Within r²SCAN+D4, AuPS<sub>2</sub> (Cm) is found to have an E<sub>form</sub> of -0.2 eV per atom.
Rb2Cd2OSe2 (C2/m) was studied in r2SCAN meta-GGA, where its E<sub>form</sub> equals -1.2 eV per atom.
Mg<sub>7</sub>Se<sub>2</sub>Te<sub>5</sub> (R3m) was studied in HSE06 hybrid DFT, where its E<sub>form</sub> equals -1.1 eV per atom.
Within PBEsol+D3(BJ), InGaPAs (Pmm2) (remark: doubtful: it includes the strain energy of another functional's geometry) is found to have an E<sub>form</sub> of -0.2 eV per atom.
TaAsO (P2<sub>1</sub>/c) was studied in DFT-LDA (remark: doubtful: it includes the strain energy of another functional's geometry), where its E<sub>form</sub> equals -1.4 eV per atom.
HfVAl<sub>2</sub> (I4/mmm) was studied in r2SCAN meta-GGA, where its E<sub>form</sub> equals -0.3 eV per atom.
Within r2SCAN meta-GGA, CaGeCl<sub>4</sub> (C2/m) (remark: doubtful: it includes the strain energy of another functional's geometry) is found to have an E<sub>form</sub> of -1.8 eV per atom.
Within PET-OMat-S (machine-learned potential), Mn<sub>3</sub>Ni<sub>2</sub> (Immm) is found to have an E<sub>form</sub> of 0.0 eV per atom.
Within DFT (PBEsol), K<sub>4</sub>ZnBi<sub>2</sub> (R-3m) is found to have an E<sub>form</sub> of -0.3 eV per atom.
InAl4Sb5 (I-4) was studied in DFT (PBEsol), where its E<sub>form</sub> equals -0.1 eV per atom.
Within r²SCAN+D3(BJ)-ATM, Ti<sub>5</sub>MoAu<sub>2</sub> (P-4m2) is found to have an E<sub>form</sub> of -0.4 eV per atom.
Within SCAN+rVV10, Sc<sub>4</sub>AsSbPBi (P2/m) is found to have an E<sub>form</sub> of -1.2 eV per atom.
Within r2SCAN meta-GGA, Ba<sub>2</sub>MgSe<sub>2</sub>Cl<sub>2</sub> (I4/mmm) is found to have an E<sub>form</sub> of -2.3 eV per atom.
NiRhAl3 (Cmcm) was studied in MACE-MPA-0 (machine-learned potential), where its E<sub>form</sub> equals -0.7 eV per atom.
In the lab, RuSe2 (Pa-3) shows a formation enthalpy of -170.55 kJ/mol, or -0.5892 eV/atom. Within DFT-LDA, RuSe2 (Pa-3) (remark: doubtful: it includes the strain energy of another functional's geometry) is found to have an E<sub>form</sub> of -0.5 eV per atom.
Zn<sub>3</sub>Sn<sub>3</sub>SbP<sub>5</sub> (Cm) was studied in r2SCAN meta-GGA, where its E<sub>form</sub> equals -0.2 eV per atom.